orthorhombic BaLaAuS₃ (Cmcm) / r2SCAN with spin–orbit coupling / spin splitting of the valence band 0.00 meV / linear spin-splitting coefficient for holes 0.00 eV Å / conduction-electron spin splitting 0.00 meV / SOC-induced spin-splitting parameter α (conduction band) 0.00 eV Å
rhombohedral Li₂NiCoF₆ (R3) / r2SCAN+U / absolute difference between majority- and minority-spin VBM energies 0.75 eV / width of the fully spin-polarized energy window above the CBM 0.26 eV